Simulation summary

formula, symmetry, system, theory, remark, result, experiment
ordered TiRh2Si0.5Ge0.5, Cmmm, -, PBEsol, doubtful: it relaxed to a cell whose proportions differ from the given one's by over 8%, formation energy -0.88 eV per atom, -
BeSe, P-3m1, -, N12, doubtful: it includes the strain energy of another functional's geometry, energy relative to the zinc blende structure 45.05 meV/atom, -
Nb3Mo2Rh, P4/mmm, -, PBEsol, -, density of states within about 0.4 eV of the Fermi level 0.720 states/eV per atom; highest zone-centre vibration of the computed cell 256.6 cm⁻¹, -
HfO2, P4_2/nmc, +4.5% strain applied along the [001] axis, HSE06, -, calculated band gap 6.45 eV, unstrained HfO2 (phase not stated): band gap = 5.9 eV
BaWO4, I4_1/amd, -, PBEsol, -, static dielectric constant 7.2, "BaWO4 (scheelite, I41/a): static permittivity = 8.1 (ceramic, at microwave frequency)"
TeAsCl, P3m1, -, BEEF-vdW, -, calculated smallest direct gap 1.330 eV, -
ordered TiPtGe0.5Si0.5, R3m, under biaxial strain of -3% in the (0001) plane, MACE-MPA-0 (machine-learned potential), -, volume 17.0 Å³ per atom, -
VS2, P4_2/mnm, -, r2SCAN+SOC, -, density of states within about 0.4 eV of the Fermi level 0.794 states/eV per atom, -
LaNiZnGe2, I-4m2, -, AM05, -, density of states within about 0.2 eV of the Fermi level 0.286 states/eV per atom, -
ordered Sc0.25In0.25Ga0.5N, R-3m, -, PBEsol, -, lattice constant a 3.121 Å; lattice constant c 30.23 Å; density 6.941 g/cm³; mean distance to the nearest neighbour 2.175 Å; shortest distance from Sc to its first shell of neighbours 2.204 Å; longest distance from Sc to its first shell of neighbours 2.204 Å, -
InGa5BAs7, R3m, -, r2SCAN, -, lattice constant a 3.971 Å; lattice constant c 68.51 Å; density 5.319 g/cm³; mean distance to the nearest neighbour 2.389 Å, -
TiMoTaSe6, P3m1, -, rVV10, -, bulk modulus 43 GPa, -